## CsPt2Se3 [R-3m]
PET-MAD-S 1.6 (machine-learned potential) results
ΔEf: -0.78 eV per atom

## Ge3Si [C2/m]
vdW-DF results
remark: doubtful: it includes the strain energy of another functional's geometry
ΔEf: 0.08 eV per atom

## PdNiSi2 [Pmn21]
LDA results
remark: doubtful: it includes the strain energy of another functional's geometry
ΔEf: -0.57 eV per atom

## AuScSSe [P3m1], 2D form, 1 monolayer
PBE+D3(BJ) results
ΔEf: -0.82 eV per atom

## InScGaAlO6 [Cm]
LAK results
remark: doubtful: it includes the strain energy of another functional's geometry
ΔEf: -2.86 eV per atom

## MnNiP2S6 [C2]
rev-vdW-DF2 results
ΔEf: -0.39 eV per atom

## Hf2Ti2AuZn [Cm]
PET-OMat-S (machine-learned potential) results
ΔEf: -0.29 eV per atom

## Li3NbTe3S [R3m]
PBEsol results
ΔEf: -0.74 eV per atom

## Cu2NiO4 [Imma]
r²SCAN results
remark: doubtful: it includes the strain energy of another functional's geometry
ΔEf: -0.82 eV per atom

## Cd6SeSTe4 [P3]
BLYP results
ΔEf: -0.58 eV per atom

## GaNbS2Se2 [Pm]
LDA results
remark: doubtful: it includes the strain energy of another functional's geometry
ΔEf: -0.67 eV per atom

## WC-type tantalum nitride
PBEsol results
ΔEf: -1.37 eV per atom
experiment: TaN (phase not stated): formation enthalpy -58.2 kcal/mol (298 K)

## Li4AlGa3O8 [P1]
r2SCAN+rVV10 results
remark: doubtful: it includes the strain energy of another functional's geometry
ΔEf: -2.46 eV per atom

## Na3W5 [R32]
PBE+rVV10L results
remark: doubtful: it includes the strain energy of another functional's geometry
ΔEf: 1.43 eV per atom

## InGaSSe [R3m], sheet, 1 layer
SevenNet-0+D3(BJ) (machine-learned potential) results
ΔEf: -0.50 eV per atom

## β-gallium oxide [C2/m]
rSCAN results
remark: doubtful: it includes the strain energy of another functional's geometry
ΔEf: -2.06 eV per atom
experiment: formation enthalpy -1089.1 kJ/mol (β, monoclinic)